DFT results

formula; symmetry; case; functional; remark; result
CuKO; I4/mmm; (001) in-plane biaxial strain of +1.5%; PBEsol; -; lowest zone-center optical phonon frequency (negative if imaginary) 62.37 cm-1
anhydrous copper nitroprusside (CuFeC₅N₆O); -; (001) in-plane biaxial strain of +2.4%; HSE06; -; lowest zone-center optical phonon frequency (negative if imaginary) 44.56 cm-1
WCd₂MgO₆; R3; at 2.5 GPa; PBEsol; -; "lowest zone-center optical phonon frequency (negative if imaginary) 29.39 cm-1; mean electronic dielectric constant ε∞ 5.559; polarization-averaged long-wavelength refractive index 2.358; birefringence Δn (ne − no) -0.030"
Si5Sn; P3m1; -; PBEsol; -; lowest zone-center optical phonon frequency (negative if imaginary) 64.27 cm-1
w-BN; P63mc; +2.25% shear strain between [1-100] and [11-20]; HISS; -; lowest zone-center optical phonon frequency (negative if imaginary) 500.0 cm-1
CsKLi2O2; Cm; on the lattice of CsKIn2O2; HSE06; -; lowest zone-center optical phonon frequency (negative if imaginary) 52.65 cm-1
GaV₃O₆; R3; -; MACE-MPA-0 (machine-learned potential); -; lowest zone-center optical phonon frequency (negative if imaginary) 139.0 cm-1
HgPdYGe₂; I4̄m2; fixed YPdZnGe₂ cell; PBEsol; -; lowest zone-center optical phonon frequency (negative if imaginary) 67.06 cm-1
ZnFeRuTa; F4̄3m; -; SevenNet-l3i5 (machine-learned potential); -; lowest zone-center optical phonon frequency (negative if imaginary) 127.6 cm-1
IrCoTi₂La; Cmcm; -; PBEsol; -; lowest zone-center optical phonon frequency (negative if imaginary) 78.62 cm-1
PtRh₂Ti₃; P4/mmm; -; PET-MAD-S 1.6 (machine-learned potential); -; lowest zone-center optical phonon frequency (negative if imaginary) 57.32 cm-1
PtZrGe; F4̄3m; -; MACE-MPA-0 (machine-learned potential); -; lowest zone-center optical phonon frequency (negative if imaginary) 171.2 cm-1
Sr₂Ba₂P₂O; I4/mmm; -; MACE-MPA-0 (machine-learned potential); -; lowest zone-center optical phonon frequency (negative if imaginary) 55.20 cm-1
tetragonal GeO₂; -; [001]–[110] shear strain: +3%; vdW-DF-C09; -; lowest zone-center optical phonon frequency (negative if imaginary) 100.2 cm-1
Ni₄MnSc; F4̄3m; -; MACE-MPA-0 (machine-learned potential); -; lowest zone-center optical phonon frequency (negative if imaginary) 105.1 cm-1
Sn₃GeO₈; P4̄m2; at 2.5 GPa; HSE06; -; lowest zone-center optical phonon frequency (negative if imaginary) 55.23 cm-1
TaNi2Si2; I4/mmm; -; r²SCAN; -; lowest zone-center optical phonon frequency (negative if imaginary) 134.8 cm-1
D022 Ni₃Nb; -; uniaxial [001] strain of +2%, laterally clamped; PBEsol; -; lowest zone-center optical phonon frequency (negative if imaginary) 169.8 cm-1
cubic Laves phase Cr₂Ta; -; -1% uniaxial deformation along [111]; HSE06; -; lowest zone-center optical phonon frequency (negative if imaginary) 155.7 cm-1
AlCr₆Si; P4/mmm; -; r²SCAN; doubtful; lowest zone-center optical phonon frequency (negative if imaginary) 179.7 cm-1
Sn₆Cu₃NiCo₂; R3̄; at 16 GPa; PET-OMAD-S (machine-learned potential); -; lowest zone-center optical phonon frequency (negative if imaginary) 81.65 cm-1
Al₄N₃Sb; P3m1; at 3 GPa; PET-OMAD-S (machine-learned potential); -; lowest zone-center optical phonon frequency (negative if imaginary) 22.71 cm-1
HfCu; P4/nmm; on the lattice of HfPd; PBEsol; -; lowest zone-center optical phonon frequency (negative if imaginary) 107.1 cm-1
Al₄Ir₂Rh; R3̄m; -; PBEsol; -; "lowest zone-center optical phonon frequency (negative if imaginary) 90.37 cm-1; phonon-limited basal-plane resistivity at 300 K 10.77 uOhm cm; c-axis electron-phonon resistivity at 300 K 21.16 uOhm cm; electron-phonon mass enhancement parameter λ 0.382; 300 K electron mean free path 10.07 nm"
Al₃In₃P₅Sb; P3m1; -; r²SCAN; -; "lowest zone-center optical phonon frequency (negative if imaginary) 30.61 cm-1; lattice thermal conductivity at 300 K, averaged over x, y and z 14.32 W/(m·K); lattice thermal conductivity perpendicular to the c axis at 300 K 18.59 W/(m·K); average lattice thermal conductivity of the isotopically pure crystal at 300 K 14.36 W/(m·K)"
NiAs-type CoS; -; -; HSE06; -; lowest zone-center optical phonon frequency (negative if imaginary) 141.1 cm-1
ZrKPO₅; C2/c; -; r²SCAN; -; "lowest zone-center optical phonon frequency (negative if imaginary) 52.16 cm-1; mean electronic dielectric constant ε∞ 3.229; polarization-averaged long-wavelength refractive index 1.797"
BeBaGeO₄; Cm; -; r²SCAN; -; "lowest zone-center optical phonon frequency (negative if imaginary) -27.00 cm-1; mean electronic dielectric constant ε∞ 2.999; polarization-averaged long-wavelength refractive index 1.732"
AlBiSe; P21/m; -1.2% uniaxial strain along [010]; rVV10; -; lowest zone-center optical phonon frequency (negative if imaginary) 44.44 cm-1
SnMgCl₆; R3̄; -; HSE06; -; lowest zone-center optical phonon frequency (negative if imaginary) 92.67 cm-1
PbNiScLi; F4̄3m; -; rVV10; -; lowest zone-center optical phonon frequency (negative if imaginary) 142.9 cm-1
TaN; P-62m; -0.8% biaxial strain in the (0001) plane; PBEsol; -; lowest zone-center optical phonon frequency (negative if imaginary) 149.4 cm-1